Simulation summary

DD-PBE0 + transition-state theory with r2SCAN prefactors run on oxygen vacancy in amorphous In–Ga–Zn–O (In:Ga:Zn = 2:3:1), N = 174 atoms, sample 4 (remark: a learned potential made the glass; not checked against measurements; corrected for the glass's own relaxation) finished: log₁₀ Dq (cm² s⁻¹), q = +2, at 100 °C = -17.9, log₁₀ Dq (cm² s⁻¹), q = +2, at 200 °C = -14.3, log₁₀ Dq (cm² s⁻¹), q = +2, at 300 °C = -11.9, log₁₀ Dq (cm² s⁻¹), q = +2, at 400 °C = -10.2
r²SCAN run on amorphous In-Ga-Zn oxide (In:Ga:Zn = 10:1:1), O atom (bonded to 3 In and 1 Zn; 3.62 Å from the defect) at an O vacancy (charge +2; the missing O was bonded to 4 In; nearest metals In at 2.0 Å, In at 2.2 Å, In at 2.3 Å, In at 2.3 Å and Ga at 3.4 Å) (remark: such values missed their lab check; a learned potential made the glass; the sign means little, as η is near 1) finished: ¹⁷O quadrupolar coupling constant C_Q = 2.80 MHz, EFG asymmetry parameter η = 0.96
rev-vdW-DF2 run on bare rutile GeO2(110), ordered monolayer of the alcohol C18H38O (R-OH → RO* + H*, R = octadecyl, H* on a surface anion), surface density 4.2 molecules per nm², 3 in each cell (remark: this kind of calculation missed its lab check; sensitive to the slab's thickness; such changes were mostly too negative; protons moved, so the layer isn't quite the equation's product) finished: vacuum level shift ΔE_vac on coating, excluding band bending = -2.24 eV
RPBE//r2SCAN+rVV10 run on H-terminated Ge(001)-(2×1), reaction H* + H* → H2(g) (recombinative desorption) at facing atoms of two dimer rows (Ge-H and Ge-H), surface supercell of 2.56 nm² (remark: not checked against measurements) finished: reaction energy with products at infinite separation = 1.33 eV, reaction energy ΔE before by-product desorption, products adsorbed = 1.36 eV, energy required to desorb the gaseous product = -0.03 eV
r2SCAN+rVV10 on rev-vdW-DF2 geometries run on bare Al(111), ordered monolayer of the sulfonic acid C18H38O3S (R-SO3H → RSO3* + ½ H2, R = octadecyl), 4.15 molecules per nm², 2 per cell (remark: this kind of calculation missed its lab check; such changes were mostly too negative; a thicker slab binds a little more weakly) finished: Φ_coated − Φ_uncoated = -1.15 eV
DD-PBE0 on HSE06 geometries run on monoclinic HfO2 (space group P21/c), Sn on Hf's site next to Zr on Hf's site, charge -1, spin 1/2, about C1 symmetry, nucleus: O with 1 Zr at 2.02 Å, 1 Hf at 2.10 Å and 1 Sn at 2.10 Å, 2.1 Å from the atom with the most spin (remark: this charge is never the stable one) finished: ¹⁷O isotropic hyperfine coupling constant = -77.7 MHz, ¹⁷O dipolar hyperfine coupling T (A∥ = a_iso + 2T) = -9.53 MHz, CQ(¹⁷O) = -2.71 MHz, spin density integrated over the atom's Voronoi cell = 0.066 electrons
RPBE at r2SCAN's lattice run on GaN (gallium(III) nitride), phosphorus–vacancy complex (P_N–V_Ga), defect charge -3, Cs point symmetry finished: mean separation of the defect's phosphorus atom from 3 neighbouring gallium atoms = 2.253 Å
r²SCAN run on ScAl (space group Pm-3m, cubic), He trapped at a vacancy of Al, He with 8 Sc and 6 Al neighbors finished: He Bader charge = -0.13 e, He Bader volume = 7.0 Å^3
r²SCAN run on non-crystalline In-Ga oxide of metal composition In:Ga = 1:2, Ga atom (bonded to 5 O; 2.40 Å from the defect) at interstitial H (charge -1; as a hydroxyl; nearest metals Ga at 2.4 Å, Ga at 2.4 Å, Ga at 2.5 Å, In at 2.6 Å and Ga at 3.1 Å) (remark: such values missed their lab check; a learned potential made the glass; metals trap two of the electrons, and in HSE06 such forms are almost never as stable as charge +1; includes a lasting rearrangement of the glass; the sign means little, as η is near 1) finished: ⁷¹Ga QCC (C_Q) = -17.0 MHz, EFG asymmetry parameter η = 0.98
ωB97M-V/C-PCM//B3LYP-D4 run on the aqueous cleavage of the Si-H bond of Si(GeH3)3-H (a cluster model of SiGe) by acid hydrolysis with H3O⁺, 3 further explicit waters, etchant at 1 mol/L, direct path with no adduct (remark: this method missed its lab check; probably too high, as the hydronium must stay beside the bond) finished: Δ‡G at 25 °C (greatest increase from the reactants or any preceding local minimum) = 158.6 kJ mol⁻¹, log10 of the per-bond transition state theory rate in s⁻¹ at 25 °C in 1 M etchant = -15.0
PBEsol on rescaled r2SCAN geometries run on Cu (space group Fm-3m), Zn-Cl pair (Zn on Cu's site and Cl on Cu's site), 108-site supercell, 4.39 Å apart, on lattice sites 4.37 Å apart, sharing 2 host neighbours (remark: the same calculation in r2SCAN missed its lab check on indium's pairs in Cu and Ag) finished: binding energy (positive for attraction) = -0.006 eV
r2SCAN+rVV10 run on rutile TiO2 codoped with 1 Mg_Ti and 1 W_Ti per 16 f.u., lowest-energy configuration found, zero stress, Fmm2, ideal rutile axes a ≤ b (remark: not checked against measurements; functionals disagree on how polar it is; the cell is polar, so this may be a frozen ferroelectric's response; undoped rutile TiO2 comes out much too soft; includes local shifts around the defects) finished: ionic polarisation (point-charge model, formal valences) = 1.0 μC cm⁻²